First-principles data

[DFT-r2SCAN] Mg5Pt6In (space group P4/mmm, no. 123), (001) surface: non-dissociative H2S adsorption energy with the r2SCAN functional = -0.14 eV